Sr2HfTiO6 [I4/m] | HSE06 (remark: doubtful: the cell and its end members may not have kept one structure) | ΔE_mix vs. I4/mcm SrTiO₃ and I4/mcm SrHfO₃ 7.867 meV per atom